## GeMg4O8Si (#156)
PET-OMat-S+D3(BJ) (machine-learned potential) results
S-wave velocity of the polycrystalline material: 4.272 km s⁻¹
Debye temperature from elastic constants: 640.4 K

## MoIr2CuAl4 intermetallic (#99)
hybrid DFT (HSE06) results
remark: doubtful: it includes the strain energy of another functional's geometry
ΔE_f: -0.63 eV/atom

## Heusler MgNi2Sb
DFT (LDA) results
ΔE_f: -0.23 eV/atom

## TaAl5 (Amm2)
HSE03 results
density of states within about 0.2 eV of the Fermi energy: 0.336 states/eV per atom

## Ag2S3SeSiZn (#1)
hybrid DFT (HSE06) results
mixing enthalpy with respect to I-4 Ag2ZnSiSe4 and I-4 Ag2ZnSiS4: 3.396 meV/atom

## NiZrO3 (nickel zirconium oxide) (#148), under biaxial strain of +1.5% in the (10-10) plane, other dimensions fixed
DFT (r2SCAN) results
total magnetic moment per atom: 0.40 μ_B/atom

## AlF4GaIn2O4 (#8)
SevenNet-0 (machine-learned potential) results
Hill shear modulus: 34.63 GPa
Hill Young's modulus E_H: 93.77 GPa
largest normal-mode wavenumber at the simulation cell's Brillouin-zone center: 725.0 1/cm
isotropic Poisson ratio (VRH): 0.354
longitudinal acoustic velocity (polycrystalline average): 5.762 km s⁻¹
S-wave velocity of the polycrystalline material: 2.739 km s⁻¹

## L21 Ru2SnZr, (001)-plane biaxial strain: +1%
DFT (r2SCAN) results
lowest q = 0 optical phonon frequency ν_opt (minus sign if imaginary): 179.1 1/cm

## MgSn4Se5 (magnesium tin selenide) (#12), constrained to the MgPb4Se5 lattice
hybrid DFT (HSE06) results
calculated E_g (direct): 0.706 eV

## BaCa (Cmmm)
WC results
density of states within about 0.2 eV of the Fermi energy: 1.072 states/eV per atom
mean magnitude of the group velocity on the Fermi surface: 3.316 10⁵ m/s
Drude plasma energy ħω_p averaged over directions: 2.982 eV

## orthorhombic barium disilicide, under uniaxial strain of -3% in the [010] direction, other dimensions fixed
DFT-PBEsol results
remark: doubtful
ε(0): 20.6

## NbV2C2 (niobium vanadium carbide) (#166)
DFT-PBEsol results
second-order elastic constant C33: 434.1 GPa
second-order elastic constant C44: 102.4 GPa
isotropic Poisson ratio (VRH): 0.265
longitudinal acoustic velocity (polycrystalline average): 8.037 km s⁻¹
S-wave velocity of the polycrystalline material: 4.542 km s⁻¹
Debye temperature from elastic constants: 678.2 K

## Sc4Mo4Sn3Ge (I4mm)
PET-OMat-S (machine-learned potential) results
ΔE_f: -0.29 eV/atom

## Mg3Hg2ZnTe6 (magnesium mercury zinc telluride) (#156)
DFT (r2SCAN) results
hole conductivity effective mass (directional harmonic mean): 0.192 m_0

## Pt2Se4Te2V (#12)
rVV10 results
remark: without LO-TO splitting
highest optical phonon frequency at Γ: 224 1/cm

## LiRuF6 (lithium ruthenium fluoride) (#149)
DFT (LDA) results
total magnetic moment per atom: 0.38 μ_B/atom

## cadmium pyroantimonate (#227)
r2SCAN+D3(BJ)-ATM results
calculated electronic band gap: 1.36 eV

## Ba2LaZrO6 (barium lanthanum zirconium oxide) (#12)
optB86b-vdW results
calculated electronic band gap: 0.00 eV

## CdSe4TeZn4 (#160)
SOGGA results
calculated electronic band gap: 0.00 eV

## scandium(III) selenide (#166)
r2SCAN+rVV10 results
hole conductivity effective mass (directional harmonic mean): 0.733 m_0

## Mo2RhCu intermetallic (#123)
SCAN results
density of states within about 0.2 eV of the Fermi energy: 0.948 states/eV per atom
mean magnitude of the group velocity on the Fermi surface: 3.753 10⁵ m/s

## Ta3ZrC4 (tantalum zirconium carbide) (#47)
hybrid DFT (HSE06) results
K_0: 321 GPa

## Ta3Ru intermetallic (#225), constrained to the Ta3Nb lattice
hybrid DFT (HSE06) results
calculated electronic band gap: 0.00 eV

## Al2STe2 (#109)
hybrid DFT (HSE06) results
density ρ: 3.290 g/cm³
mean nearest-neighbour distance: 2.385 Å
lattice parameter a: 7.447 Å
lattice constant c: 12.42 Å
first-shell ⟨d⟩ at the Al site: 2.218 Å